When the product complex of the vapor-phase ligand redistribution InF3 + SiCl4 → InClF2 + SiCl3F (multiplicity: singlet) is calculated with ωB97X-D3(BJ), the r_In–F (bond cleaved in the reaction) is 2.36 Å, the indium-fluorine bond order from Mayer analysis for the bond that the reaction breaks is 0.14, the r_Si–Cl (bond cleaved in the reaction) is 5.15 Å, the silicon-chlorine bond order from Mayer analysis for the bond that the reaction breaks is 0.00, the In–Cl distance (bond formed in the reaction) is 2.28 Å and the MBO(In–Cl) for the bond formed during the reaction is 1.07.